Simulation summary

1. orthorhombic Ga$_3$BP$_4$ (Pmm2): r²SCAN+D3(BJ) (remark: doubtful: it includes the strain energy of another functional's geometry) formation energy -0.39 eV/atom
2. monoclinic PbMn$_2$I$_6$ (C2/m): r²SCAN+D3(BJ) formation energy -1.06 eV/atom
3. orthorhombic ordered YSc$_3$Sb$_{0.5}$As$_{3.5}$ (Imm2): SevenNet-l3i5 (machine-learned potential) formation energy -1.33 eV/atom
4. monoclinic Ni$_6$MnFe$_5$ (Cm): DFT (r2SCAN) formation energy -0.05 eV/atom
5. tetragonal Hf$_2$PdH$_2$ (I4/mmm): rev-vdW-DF2 (remark: doubtful: it includes the strain energy of another functional's geometry) formation energy -0.55 eV/atom
6. orthorhombic LaRu$_2$AlO$_6$ (Pmn2$_1$): hybrid DFT (HSE06) (remark: doubtful: it includes the strain energy of another functional's geometry) formation energy -1.92 eV/atom
7. monoclinic ordered CsRbAgP$_{0.5}$As$_{0.5}$ (Pm): DFT (PBEsol) formation energy -0.34 eV/atom
8. orthorhombic Pd$_4$NiCuSn$_2$ (Pmmm): DFT (PBEsol) formation energy -0.40 eV/atom
9. tetragonal Y$_2$ZnAl (P4/mmm): hybrid DFT (HSE06) (remark: doubtful: it includes the strain energy of another functional's geometry) formation energy -0.46 eV/atom
10. tetragonal ordered CdSn$_{0.5}$Si$_{0.5}$As$_2$ (I$\bar{4}$): hybrid DFT (HSE06) formation energy -0.21 eV/atom
11. monoclinic ordered IrBiTe$_{0.5}$S$_{0.5}$ (P2$_1$): MS2 (remark: doubtful: it includes the strain energy of another functional's geometry) formation energy -0.19 eV/atom
12. monoclinic MoCrAs$_2$P$_2$ (Cm): hybrid DFT (HSE06) formation energy -0.19 eV/atom
13. trigonal scandium(III) sulfide (Sc$_2$S$_3$) (P$\bar{3}$m1): DFT-LDA (remark: doubtful: it includes the strain energy of another functional's geometry) formation energy -2.00 eV/atom; vs measured: Sc2S3 (Fddd): formation enthalpy = -1171.5 kJ/mol (298 K)
14. tetragonal WIr$_5$Al$_4$ (P4/mmm): DFT (r2SCAN) formation energy -0.87 eV/atom
15. orthorhombic Ir$_2$Ni$_{10}$Cu$_3$Au (Pmmm): DFT (PBEsol) formation energy 0.06 eV/atom
16. Sn3PbSe2Te2 (Fmm2): DFT (r2SCAN) formation energy -0.37 eV/atom